Formula & System & Theory & Remark & Initial-state contribution to the Ga 1s binding energy shift from the average over Ga atoms in the defect-free film [eV] & Ga 1s BE shift (initial state only, same atom, defective minus pristine) [eV] \\
\hline
Ga-Zn-O in the amorphous phase (Ga:Zn at. ratio 2:1) & Ga atom (bonded to 4 O; 3.46 Å from the defect) at an O vacancy holding one H (charge +1; as H on metal; the missing O was bonded to 2 Ga and 2 Zn; nearest metals Zn at 1.9 Å, Ga at 1.9 Å, Zn at 2.4 Å, Ga at 2.4 Å and Zn at 3.4 Å) & DFT-r2SCAN & not checked against measurements; a learned potential made the glass; without the cell's charged background, about 0.2 eV higher per unit of positive charge; with the core hole its sign may differ & -0.05 & 0.19 \\
amorphous phase of In-Ga-Zn-O with 2:1:3 cation stoichiometry & Ga atom (bonded to 4 O; 2.76 Å from the defect) at interstitial H (charge +1; as a hydroxyl; nearest metals Zn at 2.6 Å, Ga at 2.8 Å, In at 2.8 Å, In at 2.8 Å and Ga at 2.9 Å) & DFT-r2SCAN & not checked against measurements; a learned potential made the glass; includes a lasting rearrangement of the glass; without the cell's charged background, about 0.2 eV higher per unit of positive charge; with the core hole its sign may differ & -0.43 & -0.12 \\
amorphous phase of In-Ga-Zn-O with 3:2:1 cation stoichiometry & Ga atom (bonded to 4 O; 2.39 Å from the defect) at interstitial H (charge +1; as a hydroxyl; nearest metals Ga at 2.4 Å, Zn at 2.5 Å, Ga at 2.8 Å, Zn at 2.9 Å and Ga at 3.1 Å) & DFT-r2SCAN & not checked against measurements; a learned potential made the glass; without the cell's charged background, about 0.2 eV higher per unit of positive charge; with the core hole its sign may differ & -0.02 & 0.22 \\
In-Ga-O in the amorphous phase (In:Ga at. ratio 1:1) & Ga atom (bonded to 4 O; to 5 O without the defect; 2.83 Å from the defect) at an O vacancy holding one H (charge +1; as H on metal; the missing O was bonded to 1 In and 2 Ga; nearest metals Ga at 1.6 Å, In at 2.2 Å, Ga at 2.8 Å, In at 3.4 Å and Ga at 3.6 Å) & DFT-r2SCAN & not checked against measurements; a learned potential made the glass; includes a lasting rearrangement of the glass; without the cell's charged background, about 0.2 eV higher per unit of positive charge; with the core hole its sign may differ & -0.27 & -0.25 \\
amorphous In-Ga-Zn oxide (In:Ga:Zn = 3:1:1) & Ga atom (bonded to 4 O; 2.91 Å from the defect) at an O vacancy holding one H (charge -1; as H on metal; the missing O was bonded to 2 In and 1 Ga; nearest metals In at 2.0 Å, Ga at 2.2 Å, In at 2.3 Å, In at 3.4 Å and Ga at 3.6 Å) & DFT-r2SCAN & not checked against measurements; a learned potential made the glass; metals trap two of the electrons, and in HSE06 such forms are almost never as stable as charge +1; without the cell's charged background, about 0.2 eV higher per unit of positive charge; with the core hole its sign may differ & -0.07 & -0.04 \\
amorphous phase of In-Ga-Zn-O with 10:1:1 cation stoichiometry & Ga atom (bonded to 4 O; to 5 O without the defect; 3.02 Å from the defect) at interstitial H (charge -1; as H on metal; nearest metals In at 1.7 Å, Zn at 2.2 Å, Ga at 3.0 Å, In at 3.1 Å and In at 3.5 Å) & DFT-r2SCAN & not checked against measurements; a learned potential made the glass; usually not the lowest form at this charge; includes a lasting rearrangement of the glass; without the cell's charged background, about 0.2 eV higher per unit of positive charge; with the core hole its sign may differ & -0.34 & 0.03 \\
In-Ga-O in the amorphous phase (In:Ga at. ratio 1:2) & Ga atom (bonded to 4 O and 1 H; to 5 O without the defect; 1.89 Å from the defect) at an O vacancy holding one H (charge +1; as H on metal; the missing O was bonded to 1 In and 2 Ga; nearest metals Ga at 1.8 Å, Ga at 1.9 Å, In at 2.1 Å, Ga at 3.0 Å and Ga at 3.3 Å) & DFT-r2SCAN & not checked against measurements; a learned potential made the glass; without the cell's charged background, about 0.2 eV higher per unit of positive charge; with the core hole its sign may differ & 0.32 & 0.67 \\
amorphous In-Ga oxide (In:Ga = 2:1) & Ga atom (bonded to 4 O; 2.93 Å from the defect) at an O vacancy holding two H (charge 0; as two H on metals; the missing O was bonded to 4 In; nearest metals In at 2.2 Å, In at 2.2 Å, In at 2.3 Å, In at 2.4 Å and Ga at 3.7 Å) & DFT-r2SCAN & not checked against measurements; a learned potential made the glass; with the core hole its sign may differ & 0.23 & 0.01 \\
amorphous phase of In-Ga-Zn-O with 1:4:1 cation stoichiometry & Ga atom (bonded to 4 O; 3.49 Å from the defect) at an O vacancy holding one H (charge -1; as H on metal; the missing O was bonded to 1 In and 2 Ga; nearest metals In at 1.8 Å, Ga at 1.8 Å, Ga at 2.4 Å, Ga at 3.2 Å and Ga at 3.3 Å) & DFT-r2SCAN & not checked against measurements; a learned potential made the glass; metals trap two of the electrons, and in HSE06 such forms are almost never as stable as charge +1; without the cell's charged background, about 0.2 eV higher per unit of positive charge; with the core hole its sign may differ & -0.47 & 0.05 \\
In-Ga-O in the amorphous phase (In:Ga at. ratio 1:5) & Ga atom (bonded to 4 O; 3.04 Å from the defect) at an O vacancy (charge 0; the missing O was bonded to 1 In and 2 Ga; nearest metals Ga at 1.6 Å, Ga at 2.1 Å, In at 2.2 Å, Ga at 3.0 Å and Ga at 3.3 Å) & DFT-r2SCAN & not checked against measurements; a learned potential made the glass; with the core hole its sign may differ & 0.16 & 0.20 \\
amorphous phase of In-Ga-Zn-O with 5:1:3 cation stoichiometry & Ga atom (bonded to 5 O; 3.48 Å from the defect) at an O vacancy holding two H (charge 0; as two H on metals; the missing O was bonded to 2 In and 2 Zn; nearest metals In at 2.1 Å, Zn at 2.3 Å, In at 2.4 Å, Zn at 2.6 Å and Zn at 3.7 Å) & DFT-r2SCAN & not checked against measurements; a learned potential made the glass; with the core hole its sign may differ & -0.16 & 0.10 \\
amorphous phase of In-Ga-Zn-O with 1:1:2 cation stoichiometry & Ga atom (bonded to 4 O; 3.74 Å from the defect) at an O vacancy (charge 0; the missing O was bonded to 1 Ga and 3 Zn; nearest metals Ga at 1.4 Å, Zn at 1.7 Å, Zn at 1.7 Å, Zn at 2.3 Å and Zn at 3.3 Å) & DFT-r2SCAN & not checked against measurements; a learned potential made the glass; with the core hole its sign may differ & -0.09 & -0.07 \\